Within r2SCAN+rVV10//rev-vdW-DF2, the reaction CH3C(O)CH2O* → CH2C(O)CH2O* + H* on Cu(111) (remark: not checked against measurements) is found to have a ΔE_rxn (species adsorbed separately) of 0.22 eV.

the reaction CHCHC* → CHCC* + H* on Si-terminated C49-TiSi2(021) (axes a < c < b) was studied in r2SCAN+rVV10//rev-vdW-DF2 (remark: not checked against measurements), where its ΔE_rxn (species adsorbed separately) equals 0.39 eV.

The reaction H* + H* → H2(g) (recombinative desorption) at two bonded surface atoms (Ga-H and N-H) on otherwise uncovered (10-10) surface of Al0.25Ga0.75N (1.29 nm² cell) was studied in r2SCAN+rVV10 (remark: not checked against measurements; one random arrangement of the alloy), where its E_rxn to fully separated products equals 1.97 eV, its reaction energy ΔE before by-product desorption, products adsorbed equals 1.80 eV and its energy cost of desorbing the gaseous product from the surface equals 0.17 eV.

The reaction O-H* + TiBr4 → O-TiBr3* + HBr on amorphous SiO2 with 4.1 OH/nm² (1.45 nm² cell) was studied in ωB97M-V//r2SCAN+rVV10 (remark: not checked against measurements; one patch of a glass that a learned potential made; the slab has a lower form), where its final-state energy with products adsorbed, relative to reactants at infinite separation equals -0.40 eV, its reaction energy from the separated reactants to the separated products equals -0.14 eV and its reaction energy for desorption of the gaseous product equals 0.26 eV.

CH2NCH2* → CH2NCH* + H* on Al/Co-terminated CoAl(110) was studied in RPBE//rev-vdW-DF2 (remark: not checked against measurements), where its ΔE_rxn (species adsorbed separately) equals -0.14 eV.

SiH3SiHSiH3* → SiH3SiH* + SiH3* on hex. MoSi2(10-11) (Si-term.) was studied in RPBE//rev-vdW-DF2 (remark: not checked against measurements; the surface itself rearranges), where its ΔE_rxn (species adsorbed separately) equals -0.58 eV.

Within r2SCAN+rVV10//rev-vdW-DF2, the reaction CHCF2* → CCF2* + H* on Ir(111) (remark: not checked against measurements) is found to have a ΔE_rxn (species adsorbed separately) of -0.29 eV.

the reaction HI* + Cl* → HCl* + I* on W(110) was studied in r2SCAN+rVV10//rev-vdW-DF2 (remark: not checked against measurements), where its ΔE_rxn (species adsorbed separately) equals -0.02 eV.

SiIN(C(CH3)(NCH3))(CH3)* → SiN(C(CH3)(NCH3))(CH3)* + I* on the Si-terminated CoSi2(111) surface was studied in optB88-vdW//rev-vdW-DF2 (remark: not checked against measurements), where its ΔE_rxn (species adsorbed separately) equals -0.21 eV.

the reaction Ru(MeCp)* + O* → Ru* + cyclo[C(CH3)(O)CHCHCHCH]* on Ru(0001) was studied in RPBE//rev-vdW-DF2 (remark: this method puts whole depositions too far uphill), where its ΔE_rxn (species adsorbed separately) equals 1.94 eV.

The reaction [C5H7O2]* + MoO2Cl2 → Cl* + [C5H7O2]MoO2Cl* at a full inhibitor layer of acetylacetone (enol) (bound by Hacac → C5H7O2* + ½ H2; 2.7 per nm²) on bare Co(0001) slab (1.47 nm² cell) was studied in rev-vdW-DF2//r2SCAN+rVV10 (remark: not checked against measurements), where its final-state energy with products adsorbed, relative to reactants at infinite separation equals -0.28 eV.

Within RPBE//rev-vdW-DF2, Al(CH3)Cl* → Al(CH3)* + Cl* on Al/Rh-terminated RhAl(110) (remark: this method puts whole depositions too far uphill) is found to have a ΔE_rxn (species adsorbed separately) of 0.04 eV.

Within rev-vdW-DF2//r2SCAN+rVV10, the etch step *MoF3 + *F → MoF4(g) (the Mo is an adatom, and takes F from the terrace) on Mo(110) with 0.9 F/nm² on the terrace (1.12 nm² cell) (remark: not checked against measurements; its electronic state is in doubt; the path was followed in a higher electronic state) is found to have an E_rxn to the adsorbed product state of 0.04 eV.

Within r2SCAN+rVV10//rev-vdW-DF2, the reaction Nb(CH3)3Cl2* → Nb(CH2)(CH3)2Cl2* + H* on Si-terminated NbSi2(10-12) (remark: this method puts whole depositions too far uphill; a bond is so stretched that an adsorbate may be little more than its pieces) is found to have a ΔE_rxn (species adsorbed separately) of -0.95 eV.

Within optB88-vdW//rev-vdW-DF2, the decomposition of Ir(CH2CHCH2)* to Ir* + CH2CHCH2* over silicon-terminated IrSi(011) (indexed with b < a < c) (remark: this method puts whole depositions too far uphill) is found to have a ΔE_rxn (species adsorbed separately) of 0.67 eV.

the reaction AlH2Br* → AlHBr* + H* on Al-terminated Al3Ta(110) was studied in rev-vdW-DF2 (remark: this method puts whole depositions too far uphill), where its ΔE_rxn (species adsorbed separately) equals 0.70 eV.